formula & symmetry & system & functional & remark & result \\
\hline
Zr-for-S substitution in a freestanding 1T-phase ZrS$_{2}$ monolayer & - & - & HSE & such values missed their lab check & (2+/+) double donor level above the valence band 1.09 eV; (2+/+) double donor level below the conduction band 0.96 eV; position of the +2/+1 defect transition level relative to E$_{vac}$ -6.02 eV \\
the reaction MoO2(CH3C(O)CHC(CH2)O)(acac)* → MoO2(acac)* + CH3C(O)CHC(CH2)O* on Mo(111) & - & acac: acetylacetonate & harmonic transition-state theory on optB88-vdW//rev-vdW-DF2 & the same calculation in rev-vdW-DF2 missed its lab check on barriers & log10 of the forward rate coefficient in s⁻¹ at 200 °C 7.9; log10 of the forward rate coefficient in s⁻¹ at 300 °C 8.9; log10 of the forward rate coefficient in s⁻¹ at 400 °C 9.6; log10 of the reverse rate constant in s⁻¹ at 300 °C, per site at unit coverages 5.4 \\
a-HfO$_{2}$ with OH coverage of 6.7 nm⁻² & - & Zr atom (bonded to 4 Cl, and to 2 O of the surface) of intact adsorbed ZrCl4, coverage 0.84 per nm² & r2SCAN on r2SCAN+rVV10 geometries & one small patch, and a learned potential made the glass; a bond of the surface opens & ground-state partial charge on Zr from Bader analysis 2.50 e; atoms-in-molecules (AIM) charge on Zr with the core vacancy present and its charge counted 2.46 e; increase in the adsorbate's Bader electron population with the core hole (an overestimate of the charge transfer) 0.43 \\
amorphous InGaZnO$_{4}$ with a low mass density of 5.24 g cm⁻³ & - & In atom (bonded to 6 O; 3.96 Å from the defect) at an O vacancy holding one H (charge +1; as H on metal; the missing O was bonded to 1 In, 1 Ga and 1 Zn; nearest metals Zn at 1.9 Å, In at 2.2 Å, Zn at 2.7 Å, Ga at 2.9 Å and In at 3.2 Å) & HSE06 on r2SCAN geometries & such values missed their lab check, which had only other elements; a learned potential made the glass & C_Q(¹¹⁵In) -139 MHz \\
gas-phase dissociative electron attachment e⁻ + CH2=C=CH2 → CH2C≡CH⁻ + H & - & parent molecule: allene & r2SCAN-D4//ωB97X-D3(BJ) & not checked against measurements & thermochemical threshold at 0 K 2.87 eV \\
gas-phase reaction HfCl3(OEt) → HfCl3(OH) + C2H4 & - & - & PBE0-D3(BJ) & not checked against measurements & ΔH^‡(298 K), single step 256.6 kJ mol⁻¹; one-step activation entropy at 298 K and 1 bar 5 J/(mol K) \\
PtCl2(CO)2 + CH3OH → Pt(CH3O)Cl(CO)2 + HCl (gas-phase protonolysis) & - & - & PBE0-D3(BJ)//ωB97X-D3(BJ) & the same calculation in ωB97M-V missed its lab check on transition metals' reaction enthalpies & molar reaction enthalpy Δ$_{r}$H at T = 298 K 75.9 kJ mol⁻¹ \\
substitutional W at the Ni site of the Σ5 (310)[001] symmetric tilt grain boundary in CsCl-type NiAl & - & one solute atom per 0.78 nm² & RPBE & not checked against measurements & impurity segregation energy at the most favourable site with respect to a substitutional lattice site in bulk NiAl (negative = exothermic) -1.17 eV \\
LiCu2Ge & Fm-3m & - & RPBE & not checked against measurements & square of the Drude plasma energy, (ħω_p)² 52.3 eV² \\
pair of neutral Ar and La atoms in vacuum & - & lowest electronic state found, classical scattering by the repulsive part of the potential, by centre-of-mass energy & scalar-relativistic LDA & not checked against measurements & transport cross-section σ$_{tr}$ at E = 100 eV 4.84 Å²; transport cross-section σ$_{tr}$ at E = 300 eV 2.86 Å²; transport cross-section σ$_{tr}$ at E = 1000 eV 1.42 Å²; transport cross-section σ$_{tr}$ at E = 3000 eV 0.699 Å² \\
hydroxylated m-ZrO$_{2}$($\bar{1}$11) slab carrying 4.5 bridging OH per nm² & - & reaction O-H* + HfCl4 → O-HfCl3* + HCl at a full inhibitor layer of bis(dimethylamino)dimethylsilane (bound by SiMe2(NMe2)2 + H* → SiC4H12N* + C2H7N; 2.3 per nm²), 1.33 nm² cell & HSE06-D3(BJ)//r2SCAN+rVV10 & not checked against measurements; other bonds change too; the reference layer relaxed to a lower form & ΔE$_{rxn}$ (separated reactants → separated products) 1.76 eV \\
the gas-phase dissociative ionization e⁻ + GeH3(OiPr) → GeH3 + OiPr⁺ (rearranged) + 2 e⁻ & - & - & PBE0-D3(BJ)//ωB97X-D3(BJ) & not checked against measurements & thermochemical threshold at 0 K 9.21 eV \\